Relaxed structures from a DFT study of an O vacancy near the interface of HfO2/SiO2 on Si(001)

They can include metastable forms and reference structures, such as a clean host or a free molecule. Learned potentials proposed many of the starting structures, and made any amorphous part.

A periodic cell (H8Hf66O259Si244, charge +2), relaxed in HSE06:
577
Lattice="10.8885 10.8885 0 -10.8885 10.8885 0 1.0762 -0.3654 37.9438" pbc="T T T"
O -2.542 8.106 0.204
O 2.869 13.607 0.151
O -2.541 18.997 0.199
Si -1.416 9.273 0.263
Si 4.047 14.73 0.283
Si -1.401 20.152 0.253
Si 2.002 7.047 0.387
Si -6.741 9.354 0.418
Si 4.117 9.379 0.43
Si -9.167 12.585 0.404
Si 1.609 12.612 0.426
Si 2.02 17.934 0.384
Si -3.654 6.962 0.504
Si -3.668 17.871 0.502
Si -1.66 3.574 0.615
Si -3.394 12.715 0.595
Si 7.539 12.685 0.577
Si -1.703 14.473 0.627
Si -6.711 14.847 0.556
Si 0.266 19.042 1.547
Si 0.256 8.162 1.556
Si -7.985 10.922 1.64
Si 2.847 10.941 1.621
Si -2.409 10.914 1.7
Si 8.518 10.904 1.706
Si 5.698 13.672 1.653
Si 3.047 16.342 1.717
Si 0.208 2.796 1.816
Si -2.541 5.379 1.808
Si 2.964 5.487 1.831
Si -5.224 8.173 1.757
Si 5.659 8.205 1.752
Si -5.139 13.672 1.828
Si -2.558 16.288 1.814
Si 0.115 13.655 1.854
Si -1.087 6.805 3.003
Si -9.339 9.538 3.001
Si 1.547 9.543 3.004
Si -3.842 9.576 3.045
Si -6.608 12.27 3.045
Si 4.296 12.268 2.972
Si -1.076 17.694 3.003
Si -1.033 1.301 3.145
Si -6.528 6.791 3.128
Si 7.064 9.581 3.05
Si 1.576 15.048 3.067
Si -3.941 4.109 3.153
Si 1.555 4.156 3.159
Si 4.372 6.826 3.157
Si -1.098 12.187 3.183
Si -3.895 15.044 3.248
Si -2.492 2.712 4.403
Si -7.95 8.192 4.382
Si -2.47 8.175 4.373
Si 2.927 8.209 4.399
Si -5.23 10.906 4.411
Si 5.655 10.924 4.38
Si -7.946 13.631 4.435
Si 2.948 13.629 4.369
Si 0.237 16.382 4.441
Si -2.461 19.061 4.374
Si -5.222 5.465 4.535
Si 0.202 5.514 4.479
Si -10.603 10.848 4.492
Si 0.266 10.844 4.49
Si -2.493 13.6 4.472
Si 5.659 5.495 4.578
Si -1.152 4.093 5.784
Si 4.275 4.095 5.832
Si -3.817 6.84 5.801
Si 1.588 6.859 5.792
Si 7.082 6.861 5.824
Si -6.589 9.54 5.771
Si -1.136 9.505 5.794
Si 4.309 9.559 5.764
Si -9.274 12.257 5.815
Si -3.884 12.261 5.793
Si 1.622 12.267 5.779
Si 7.021 12.26 5.756
Si -1.119 14.991 5.791
Si 4.27 14.97 5.795
Si 1.589 17.741 5.776
Si -1.129 20.397 5.789
Si 0.222 2.737 7.141
Si 2.923 5.485 7.149
Si -5.209 8.192 7.141
Si 5.678 8.21 7.147
Si -2.505 10.89 7.118
Si 8.384 10.895 7.106
Si 0.243 13.622 7.138
Si 5.666 13.622 7.121
Si 2.932 16.365 7.127
Si -2.489 5.455 7.168
Si 0.221 8.171 7.168
Si -7.918 10.905 7.171
Si 2.967 10.917 7.155
Si -5.229 13.623 7.153
Si -2.475 16.346 7.169
Si 0.227 19.055 7.158
Si -1.161 1.368 8.476
Si -3.88 4.088 8.494
Si 1.573 4.123 8.493
Si -6.579 6.812 8.488
Si -1.13 6.814 8.531
Si 4.312 6.823 8.494
Si -9.303 9.531 8.501
Si 1.588 9.541 8.495
Si -3.844 9.552 8.499
Si 7.047 9.564 8.5
Si -6.558 12.272 8.527
Si -1.152 12.258 8.473
Si 4.338 12.277 8.509
Si -3.868 14.981 8.501
Si 1.586 15.012 8.487
Si -1.124 17.707 8.533
Si -2.531 2.715 9.849
Si 2.967 2.792 9.834
Si 0.185 10.876 9.825
Si 11.07 10.874 9.825
Si 2.978 13.681 9.827
Si -5.228 5.451 9.858
Si 0.222 5.451 9.882
Si 5.663 5.455 9.859
Si -7.921 8.183 9.855
Si -2.506 8.184 9.873
Si 2.965 8.192 9.856
Si 8.383 8.188 9.871
Si -5.177 10.917 9.866
Si 5.709 10.924 9.863
Si -2.522 13.602 9.851
Si 0.229 16.338 9.877
Si 1.575 1.386 11.063
Si 1.582 12.277 11.06
Si -1.193 4.093 11.184
Si -3.887 6.824 11.209
Si 1.597 6.83 11.211
Si 7.003 6.829 11.21
Si -6.518 9.539 11.189
Si 4.371 9.544 11.189
Si -1.186 14.983 11.185
Si 1.599 17.714 11.212
Si 4.329 4.113 11.264
Si -1.169 9.545 11.257
Si 9.718 9.546 11.259
Si -3.846 12.253 11.28
Si 7.038 12.256 11.282
Si 4.33 15 11.267
Si 0.182 2.661 12.416
Si -7.906 10.98 12.387
Si 2.983 10.982 12.391
Si 0.19 13.55 12.416
Si -2.537 5.473 12.559
Si 2.975 5.524 12.595
Si -5.193 8.187 12.623
Si 0.231 8.18 12.57
Si 5.694 8.19 12.623
Si -5.2 13.624 12.646
Si -2.535 16.363 12.558
Si 2.977 16.41 12.597
Si 0.231 19.067 12.568
Si -2.546 10.855 12.688
Si 8.34 10.856 12.689
Si 5.688 13.625 12.651
Si 1.536 4.05 13.687
Si -9.207 9.611 13.723
Si 1.681 9.613 13.728
Si 1.54 14.939 13.694
Si -1.15 6.825 13.919
Si -6.599 12.209 13.916
Si -1.088 12.22 13.907
Si 4.29 12.209 13.92
Si 9.796 12.219 13.91
Si -1.148 17.714 13.92
Si -3.862 4.134 14.004
Si -6.624 6.927 14.034
Si 4.262 6.931 14.035
Si -3.863 15.023 14.001
Si -3.875 9.487 14.14
Si 7.013 9.488 14.142
Si 2.624 2.524 15.043
Si 2.627 13.412 15.05
Si 0.572 0.191 15.138
Si 0.053 5.186 15.051
Si 0.572 11.08 15.143
Si 0.054 16.075 15.052
Si -2.154 2.979 15.164
Si -7.6 8.78 15.197
Si 3.288 8.784 15.204
Si -5.783 10.408 15.219
Si 5.107 10.409 15.222
Si -2.153 13.867 15.159
Si -5.022 5.771 15.295
Si 5.864 5.772 15.293
Si -2.644 7.853 15.452
Si 8.245 7.852 15.452
O 1.572 1.399 15.586
O 1.572 12.288 15.589
O -1.038 4.089 15.654
O -1.04 14.979 15.651
O -3.82 6.771 15.757
O 7.069 6.77 15.753
H 0.84 5.809 16.137
H 0.838 16.696 16.142
O 3.041 3.35 16.378
O 3.045 14.23 16.389
O 0.322 10.254 16.54
O -2.722 13.097 16.482
O 8.161 13.101 16.488
O 0.321 21.135 16.531
H -5.504 10.834 16.62
H 5.386 10.835 16.623
O 5.133 5.396 16.699
O 2.501 8.661 16.671
O 5.135 16.276 16.698
O 2.497 19.536 16.661
O -1.978 8.114 16.94
O -1.98 18.997 16.943
Si 1.292 9.37 17.511
Si 1.291 20.248 17.5
Si 2.575 3.404 17.922
Si 2.575 14.289 17.932
O -4.432 14.417 17.902
O 6.451 14.412 17.92
O -0.856 5.937 17.975
Si -3.033 13.609 17.98
Si 7.854 13.609 17.988
O -0.857 16.82 17.981
O 1.057 4.002 18.059
Si 5.306 4.642 18.103
O 1.056 14.886 18.061
Si 5.303 15.529 18.106
Si -1.096 7.525 18.176
O 0.341 8.261 18.205
Si -1.097 18.408 18.178
O 0.341 19.145 18.202
O -1.681 3.498 18.472
O -8.238 12.807 18.528
O 2.654 12.808 18.549
O -1.681 14.382 18.472
O 3.814 4.221 18.608
Si -0.4 4.513 18.617
O 3.811 15.113 18.613
Si -0.4 15.396 18.62
O -8.918 10.267 18.655
O 1.963 10.273 18.674
O -3.407 12.379 18.935
O 7.493 12.377 18.943
O -4.959 5.572 19.278
O 5.935 5.565 19.28
Si -8.84 11.661 19.467
Si 2.051 11.665 19.493
O -1.864 7.762 19.618
O -1.862 18.647 19.621
O 0.543 1.267 19.849
O 0.547 12.167 19.873
O -4.229 10.08 19.958
O 6.659 10.078 19.963
O -0.192 4.744 20.194
Si -3.36 11.437 20.226
Si 7.53 11.434 20.236
O -0.191 15.625 20.197
O -1.773 11.14 20.453
O 9.117 11.13 20.461
Si -4.534 5.189 20.79
O -7.972 11.497 20.817
O 2.916 11.499 20.844
Si -4.53 16.073 20.793
Si -0.499 1.028 21.029
Si -0.507 11.924 21.042
O -3.093 4.543 21.09
O -3.09 15.429 21.098
Si -1.706 7.99 21.215
Si -1.706 18.876 21.218
Hf -4.906 8.798 21.268
Hf 5.981 8.795 21.272
O -5.635 15.047 21.425
O 5.254 15.053 21.43
O -4.548 6.658 21.498
O 6.34 6.653 21.502
O -0.561 8.954 21.638
O -3.836 12.112 21.608
O 7.056 12.107 21.619
O -0.564 19.843 21.641
O 3.234 5.776 21.67
O 3.229 16.662 21.668
Hf -1.197 4.466 21.795
Hf -1.19 15.359 21.803
O -0.861 2.411 21.878
O -6.742 8.241 21.914
O 4.14 8.244 21.898
O -0.875 13.303 21.893
O 7.825 8.544 22.025
O -3.065 8.551 22.022
O 2.81 3.173 22.147
O -1.59 6.575 22.06
O -1.586 17.462 22.066
O 1.552 18.621 22.137
Si 3.865 4.379 22.179
O 1.543 7.722 22.153
O 2.823 14.056 22.167
Si 3.866 15.27 22.187
O 0.187 0.292 22.306
O 0.162 11.182 22.321
Si 3.001 7.203 22.372
Si 3.002 18.087 22.373
O -5.498 10.268 22.546
O 5.419 10.253 22.565
Hf -7.785 11.936 22.715
Hf 3.108 11.942 22.748
O 0.366 4.823 23.124
Hf 0.69 9.255 23.126
O 0.366 15.701 23.144
Hf 0.688 20.134 23.125
Hf -3.337 6.622 23.305
O -8.299 9.989 23.292
O 2.591 9.981 23.277
Hf -3.336 17.513 23.307
Hf -4.35 11.749 23.48
Hf 6.565 11.741 23.502
O -6.046 12.831 23.532
O 4.866 12.817 23.562
O 1.581 1.83 23.721
O 1.57 12.724 23.72
O 3.824 4.594 23.841
O -4.436 5.001 23.837
O 3.826 15.494 23.845
O -4.446 15.891 23.836
Hf -0.465 1.55 23.912
O -2.051 4.861 23.935
Hf -0.468 12.449 23.93
O -2.06 15.748 23.945
O 3.329 7.216 24.047
O -2.513 12.86 24.011
O 8.395 12.874 23.993
O 3.323 18.1 24.047
Hf 1.818 3.848 24.136
O -5.027 7.591 24.055
O 5.862 7.602 24.051
Hf -6.45 9.189 24.108
Hf 4.436 9.201 24.114
Hf 1.826 14.732 24.164
O 0.553 18.716 24.647
Hf -0.48 6.041 24.699
O 0.55 7.849 24.662
O -0.241 10.637 24.728
O 10.611 10.622 24.714
Hf -0.49 16.924 24.718
O -2.182 7.42 24.77
O -4.621 10.129 24.828
O -2.191 18.325 24.773
O 6.203 10.162 24.886
Hf 5.019 5.925 24.985
Hf -3.412 14.491 25.007
Hf 7.491 14.496 25.012
Hf 5.024 16.802 24.997
O -7.115 11.2 25.097
O 3.696 11.224 25.091
O 0.082 3.078 25.228
O 0.098 13.961 25.253
O 1.356 5.498 25.43
O -4.377 12.549 25.516
O 6.558 12.573 25.514
O 1.348 16.375 25.454
Hf -6.405 13.108 25.663
Hf 4.518 13.081 25.69
O 2.667 3.033 25.87
O 2.697 13.909 25.887
O 5.574 14.898 25.948
Hf 2.134 7.332 25.992
O -7.197 8.773 26.015
O 3.695 8.778 26.022
O -5.33 14.895 25.956
Hf 2.141 18.203 25.994
O -4.207 6.281 26.35
O 6.666 6.279 26.336
O 3.728 6.032 26.506
O -2.221 9.716 26.475
O 8.592 9.774 26.508
O 3.732 16.907 26.512
O -1.107 5.992 26.595
Hf -3.952 10.61 26.644
O -1.133 16.887 26.6
Hf 6.813 10.661 26.739
O 1.427 0.783 26.813
Hf -2.57 7.541 26.769
Hf 8.272 7.587 26.764
Hf -0.324 10.449 26.78
Hf 10.508 10.434 26.766
O 1.253 20.014 26.844
O -2.915 3.764 26.915
O 1.282 9.137 26.879
Hf -7.897 10.48 26.881
Hf 3.031 10.473 26.923
O 1.466 11.677 26.885
O -2.924 14.639 26.899
O -0.973 12.349 27.026
O 9.922 12.354 27.042
Hf 0.912 2.726 27.101
Hf 0.931 13.613 27.14
O 4.687 11.809 27.354
O -6.397 11.955 27.424
O -4.393 8.882 27.549
O 6.483 8.849 27.563
Hf -4.389 4.929 27.905
Hf -4.403 15.817 27.897
O -0.915 7.911 28.036
O -0.941 18.823 28.004
O 1.918 6.926 28.055
O -3.65 11.998 28.121
O 1.923 17.789 28.057
O -0.501 3.904 28.209
O 7.247 12.036 28.183
O -0.522 14.806 28.204
O 2.202 3.843 28.282
O 2.223 14.667 28.325
Hf -2.014 13.398 28.363
Hf 8.854 13.391 28.369
Hf 3.364 5.53 28.481
O -6.021 14.604 28.53
O 4.897 14.602 28.5
Hf 3.367 16.354 28.501
O -2.891 17.063 28.548
O -2.859 6.165 28.559
Hf -0.96 16.757 28.729
Hf -0.925 5.857 28.752
O -5.692 6.437 28.843
O -8.158 9.711 28.828
O 5.195 6.433 28.854
O 2.766 9.714 28.9
O -0.29 10.332 28.868
O 10.615 10.321 28.871
Hf 0.815 19.385 28.94
Hf 0.812 8.521 28.987
Hf -5.284 12.747 29.051
Hf 5.577 12.777 29.204
O 0.998 1.842 29.363
Hf -5.168 8.383 29.357
Hf 5.764 8.37 29.4
O 0.868 12.758 29.39
O -3.607 14.347 29.358
O 7.295 14.352 29.42
O -5.661 10.508 29.632
O 5.393 10.511 29.662
O 3.706 12.407 29.898
O 0.177 6.935 30.122
O 0.145 17.833 30.1
Hf 2.271 3.114 30.156
Hf 2.319 13.854 30.209
O -7.096 12.529 30.291
O -1.681 12.734 30.259
O 9.309 12.764 30.252
O 2.797 5.174 30.364
O 7.388 8.244 30.364
O -3.575 8.303 30.374
O 2.86 15.993 30.382
Hf 3.599 10.386 30.543
Hf -7.433 10.227 30.558
Hf -0.042 11.368 30.607
Hf 10.885 11.371 30.567
O -1.319 4.635 30.771
O -1.385 15.52 30.785
O -6.541 8.462 30.897
O 4.432 8.514 30.933
O 0.849 9.366 30.9
O 1.027 20.218 30.853
O -4.928 13.194 31.108
O 5.85 13.376 31.251
Hf -2.979 14.103 31.381
Hf 7.931 14.127 31.396
O 1.911 11.734 31.611
O 1.901 0.749 31.677
O 1.086 3.675 31.704
Si -6.381 13.08 31.745
O 1.039 14.57 31.681
Si -3.206 8.442 31.94
Si 7.727 8.398 31.933
O 3.639 3.475 32.026
Si -0.29 4.499 31.996
Si -0.329 15.379 31.991
O -3.792 4.916 32.102
Hf 0.247 7.859 32.145
O 3.496 14.267 32.061
Hf 0.293 18.744 32.126
O -1.743 7.871 32.165
O 9.873 10.924 32.242
O -3.924 15.697 32.152
O -1.699 18.732 32.176
O 2.416 7.225 32.279
O -1.061 11.026 32.334
O 2.406 18.077 32.29
O 7.455 9.925 32.365
O -3.455 9.973 32.375
Hf 2.577 5.22 32.496
Si 4.814 13.472 32.51
Hf 2.495 16.052 32.469
O 0.372 5.817 32.624
O 7.848 12.576 32.602
O 0.342 16.704 32.61
O 6.523 7.55 32.724
O -4.394 7.586 32.746
O 3.17 9.838 32.718
O -3.094 12.65 32.689
O -7.68 9.782 32.804
Si 8.42 11.114 32.925
O -6.678 11.993 32.877
O 4.223 11.99 32.857
O 4.715 5.953 33.017
Hf -6.817 7.903 33.011
Hf 4.055 7.988 32.989
Si -2.534 11.178 32.982
Si 2.706 11.364 33.001
O 4.749 16.811 32.971
O -1.097 3.594 33.102
Si -4.494 5.933 33.104
Si 6.369 5.929 33.115
Si -8.177 11.293 33.05
O -1.116 14.485 33.119
O 0.282 8.705 33.936
O 5.423 14.162 33.851
O 0.304 19.596 33.919
O 1.894 11.677 34.321
O 1.965 0.814 34.378
O 2.405 5.231 34.443
O 2.428 16.079 34.431
O -3.695 5.856 34.52
O -3.696 16.724 34.517
O -2.803 11.043 34.606
O 8.294 10.973 34.552
Si -0.925 3.455 34.759
O 3.41 7.636 34.842
Si -0.914 14.34 34.773
O 3.431 18.477 34.849
O 0.599 2.891 35.119
O 0.597 13.759 35.127
O -1.632 18.361 35.242
O -1.258 4.927 35.307
O -1.635 7.474 35.26
O -2.143 13.447 35.299
O 3.478 13.399 35.34
O 8.769 13.416 35.268
O -1.248 15.817 35.317
O 3.454 2.695 35.366
Si -0.142 8.15 35.38
Si 5.105 13.654 35.383
Si -0.132 19.024 35.356
Si 1.937 2.008 35.471
Si -2.409 6.074 35.496
Si 2.434 6.479 35.468
O 6.2 12.435 35.524
O -4.83 12.686 35.534
Si 1.943 12.832 35.468
Si -2.403 16.96 35.492
Si 2.435 17.324 35.458
Si 7.815 12.131 35.571
Si -3.197 12.255 35.595
O 0.934 17.868 35.721
O 0.935 7.011 35.768
Si -6.047 13.525 36.2
O -0.098 9.24 36.611
O 5.437 14.665 36.618
O -0.067 20.104 36.599
O 1.962 1.282 36.92
O 2.864 5.891 36.925
O 1.872 12.131 36.924
O -5.397 14.851 36.883
O 2.853 16.778 36.927
O -3.027 6.004 36.991
O -3.026 16.906 36.987
H -5.037 9.57 37.145
H 5.827 9.571 37.15
O 8.175 11.686 37.069
O -2.944 11.809 37.113
H -0.143 3.662 37.226
H -0.175 14.538 37.235
O -6.639 13.094 37.795
O -6.78 7.889 37.896
O 4.127 7.856 37.921
